Compound, Space group, System, Functional, Surface energy [J/m2]
copper aluminum antimonide (Cu₂₄Al₇Sb), "Imm2, No. 44", (103) surface, DFT (r2SCAN), 1.47
Ca₂Ba₆As₂Te₅(101̄7), "R3̄m, No. 166", -, r2SCAN+rVV10, 0.59